Simulation summary

Calculations on In2GaAlS6 in P-6m2 (at 1 GPa) with GGA-PBE yield a mean atomic volume of 21.2 Å3/atom. Calculations on ScAlO3 in R3c, No. 161 (+3.6% strain along [11-20], no Poisson relaxation) with GGA-PBEsol yield a computed electronic band gap of 4.43 eV. Calculations on Ge3Si3N8 in R-3m, No. 166 ((0001) biaxial strain, ε = +1%) with RPBE yield a computed electronic band gap of 2.54 eV. Calculations on Al6S7 in P2_1/m, No. 11 with DFT-LDA (remark: doubtful: it includes the strain energy of another functional's geometry) yield a ΔEf of -1.00 eV/atom. With r2SCAN meta-GGA, we obtain for P2TeO8 in Pnnm, No. 58 (input structure in space group P21/c) (remark: doubtful: it includes the strain energy of another functional's geometry) a relative energy E_rel (reference: Pnnm structure) of -0.08 meV per atom. Calculations on GaScO3 in R3c, No. 161 (keeping the GaAlO3 lattice) with GGA-PBEsol yield a computed electronic band gap of 5.28 eV. With MACE-MPA-0 (machine-learned potential), we obtain for Li2BiNbO6 in R3 (-1.5% biaxial strain in the (0001) plane) a strain energy of 3.182 meV per atom and a ⟨σ∥⟩ (tension positive) of -2.987 GPa. With PET-OMat-S (machine-learned potential), we obtain for InCrO3 in R3c (+1% biaxial strain in the (11-20) plane) a mean atomic volume of 11.7 Å3/atom. Calculations on VRe2Sn in Ama2, No. 40 with r2SCAN meta-GGA yield a computed electronic band gap of 0.00 eV. With revPBE, we obtain for K4Cd2CS2 in P4/mmm, No. 123 (under 0.5 GPa pressure) a mean atomic volume of 28.8 Å3/atom. Calculations on Hf4WN5 in I4/mmm, No. 139 with PET-MAD-S 1.6 (machine-learned potential) yield an elastic modulus C11 of 370.8 GPa, an elastic modulus C12 of 253.1 GPa, an elastic modulus C13 of 104.7 GPa, an elastic modulus C33 of 474.8 GPa and an elastic modulus C44 of -507.8 GPa. Calculations on Ba2AuSbS4 in Pmmm, No. 47 (under 0.5 GPa pressure) with r2SCAN+D3(BJ) (remark: doubtful) yield a density of states within about 0.2 eV of the Fermi energy of 0.267 states/eV per atom. Calculations on a 2D sheet of BiTeI with DFT-LDA (remark: doubtful) yield an ionization energy of 5.72 eV. With r2SCAN meta-GGA, we obtain for CoNiGe2 in Pmm2, No. 25 (keeping the CoNiSn2 lattice) a net magnetic moment μ of 0.28 Bohr magnetons per atom. Calculations on MoReS2Te2 in P3m1 with r2SCAN meta-GGA yield a density of states within about 0.2 eV of the Fermi energy of 0.412 states/eV per atom. With r2SCAN meta-GGA, we obtain for Zr2Si3C3Sn2 in P3m1, No. 156 (under 4 GPa pressure) a mean atomic volume of 16.0 Å3/atom. Calculations on CuF2 in Pbca (-0.5% uniaxial strain along [100]) with HSEsol yield a net magnetic moment μ of 0.00 Bohr magnetons per atom. Calculations on TiNbCu2 in Pmm2, No. 25 (under 2 GPa pressure) with WC yield a density of states within about 0.2 eV of the Fermi energy of 0.717 states/eV per atom and a Fermi velocity averaged over the Fermi surface of 3.821 10⁵ m/s. Calculations on HfSiC2 in P6_3mc, No. 186 with GGA-PBE yield an electron effective mass of 0.34 mₑ. Calculations on GeSi2O6 in C2, No. 5 (uniaxial strain ε = -2.4% along [001]) with PW91 yield a harmonic mean of the directional hole effective masses of 2.961 mₑ, a strain energy of 2.336 meV per atom and an axial stress under uniaxial loading (tensile positive) of -2.363 GPa. Calculations on AlW3 in Fm-3m, No. 225 with GGA-PBEsol yield a ΔEf of 0.16 eV/atom. With PET-OMat-S (machine-learned potential), we obtain for MgGeP2 in Pna2_1, No. 33 a ΔEf of -0.33 eV/atom. With HSEsol, we obtain for HfSi3O8 in C2/m, No. 12 a computed electronic band gap of 5.13 eV. With optB88-vdW, we obtain for Ru2PtNi in P3m1, No. 156 (-1.5% (0001) biaxial strain, out-of-plane dimension fixed) a Fermi velocity averaged over the Fermi surface of 3.185 10⁵ m/s, a strain energy of 12.10 meV per atom and a ⟨σ∥⟩ (tension positive) of -10.13 GPa.